Calculations on ordered Mg0.75Cd0.25O (space group P-43m, no. 215) with RPBE yield a mean electron effective mass of 0.29 m_e.
With rev-vdW-DF2, we obtain for a 2D sheet of Sn2SbS2I3 (space group Cmc2_1, no. 36) (1-layer) a mean electron effective mass of 0.30 m_e.
Calculations on β-Al2TiO5 (space group Cmcm) with r2SCAN meta-GGA yield a mean electron effective mass of 2.57 m_e.
With PBE+D3(BJ), we obtain for a 2D sheet of Bi2Te3 (space group R-3m, no. 166) (1-layer) a mean electron effective mass of 0.09 m_e.
Calculations on LiCu2VS4 (space group P-42m) with LAK (remark: doubtful) yield a mean electron effective mass of 3.34 m_e.
Calculations on BaSrCa2Ti4O12 (space group I4/mmm, no. 139) with DFT (PBE) yield a mean electron effective mass of 0.58 m_e.
With vdW-DF-C09, we obtain for Hf2GeN4 (space group Imma, no. 74) a mean electron effective mass of 0.42 m_e.
With DFT (PBEsol), we obtain for Na2GeS3 (space group Cmc21) a mean electron effective mass of 0.41 m_e.
With DFT-LDA, we obtain for a sheet of SnZrF6 (space group P2/c) (1 layer) (remark: doubtful) a mean electron effective mass of 3.66 m_e.
Calculations on InGa2Al3P6 (space group P31m) with r2SCAN meta-GGA yield a mean electron effective mass of 0.32 m_e.
Calculations on a 2D sheet of ZrSSe (space group P3m1, no. 156) (layer count 2) with r²SCAN+D3(BJ) yield a mean electron effective mass of 0.48 m_e.
Calculations on ordered In0.5Ga0.5Se (space group Pm, no. 6) with DFT-LDA (remark: doubtful: the gap is so narrow that the bands may be inverted) yield a mean electron effective mass of 0.06 m_e.
Calculations on a sheet of MoO3-II (space group P21/m) (3 layers) with r²SCAN+rVV10 yield a mean electron effective mass of 0.68 m_e.
Calculations on Bi4Sb4S6TeSe5 (space group Pm, no. 6) with r²SCAN+rVV10 yield a mean electron effective mass of 0.20 m_e.
With DFT-LDA, we obtain for a sheet of WMoSe4 (space group Pmma) (2 layers) a mean electron effective mass of 0.62 m_e.
Calculations on HfGeSi4N8 (space group I-4, no. 82) with DFT (PBEsol) yield a mean electron effective mass of 0.51 m_e.
Calculations on a 2D sheet of PtS2 (space group P-3m1, no. 164) (layer count 3) with optB88-vdW yield a mean electron effective mass of 0.37 m_e.
Calculations on Cd3Zn2S3TeSe (space group P1) with DFT (PBEsol) yield a mean electron effective mass of 0.10 m_e.
With LAK, we obtain for YInAl10N12 (space group P-1, no. 2) a mean electron effective mass of 0.60 m_e.
Calculations on Cs3RbBa4I12 (space group Pm) with vdW-DF-C09 yield a mean electron effective mass of 0.73 m_e.
With DFT-LDA, we obtain for CdZnSb3I (space group Cc, no. 9) a mean electron effective mass of 0.22 m_e.
With PBE+D3(BJ), we obtain for a sheet of 2H-CdI2 (space group P-3m1) (4 layers) a mean electron effective mass of 0.47 m_e.
Calculations on Ba4SiGe3O12 (space group P1, no. 1) with DFT (PBEsol) yield a mean electron effective mass of 0.43 m_e.
Calculations on CaPbTe2 (space group R-3m, no. 166) with DFT (PBE) yield a mean electron effective mass of 0.19 m_e.
Calculations on a 2D sheet of ordered Sb2Se0.5Te2.5 (space group P2/m, no. 10) (layer count 2) with r²SCAN+D3(BJ) yield a mean electron effective mass of 0.11 m_e.
Calculations on Cu2InGaO4 (space group P-3m1, no. 164) with DFT (PBEsol) yield a mean electron effective mass of 0.46 m_e.
With r2SCAN meta-GGA, we obtain for NaLi3Nb4O12 (space group C2, no. 5) (remark: doubtful) a mean electron effective mass of 2.07 m_e.
Calculations on InAl2B3N6 (space group Cm, no. 8) with DFT (PBE) yield a mean electron effective mass of 0.50 m_e.
Calculations on InGa2Al3As3P3 (space group P1) with WC yield a mean electron effective mass of 0.10 m_e.
With RPBE, we obtain for WTeMo2O12 (space group P4, no. 75) (remark: doubtful) a mean electron effective mass of 0.22 m_e.
Calculations on HfSn2S6 (space group C2/m, no. 12) with GLLB-SC (remark: doubtful) yield a mean electron effective mass of 0.69 m_e.
Calculations on BaSrAlNbO6 (space group I4/mmm) with r2SCAN meta-GGA (remark: doubtful) yield a mean electron effective mass of 0.44 m_e.